DFT results

r2SCAN meta-GGA gives Ba2LaNbO6 in C2/m (shear strain of +1.5% between the [010] and [100] directions) (remark: doubtful) a hole mass (harmonic mean over directions) of 1.964 m_e.